Calculated properties

* a-In–Ga–Zn–O with cation ratio In:Ga:Zn = 1:3:2, Zn atom (bonded to 4 O; 2.97 Å from the defect) at interstitial H (charge -1; as a hydroxyl; nearest metals Ga at 2.4 Å, Zn at 2.6 Å, In at 2.9 Å, Zn at 3.0 Å and Zn at 3.0 Å): HSE06 on r²SCAN geometries (remark: such values missed their lab check; a learned potential made the glass; metals trap two of the electrons, and in HSE06 such forms are almost never as stable as charge +1; includes a lasting rearrangement of the glass) ⁶⁷Zn quadrupolar coupling constant C_Q -32.9 MHz
* a-In–Ga–Zn–O with cation ratio In:Ga:Zn = 1:1:4, Zn atom (bonded to 4 O; 3.07 Å from the defect) at interstitial H (charge -1; as H on metal; nearest metals Ga at 1.5 Å, In at 2.3 Å, Zn at 2.5 Å, Zn at 2.5 Å and Zn at 3.1 Å): HSE06 on r²SCAN geometries (remark: such values missed their lab check; a learned potential made the glass; usually not the lowest form at this charge; includes a lasting rearrangement of the glass) ⁶⁷Zn quadrupolar coupling constant C_Q -25.6 MHz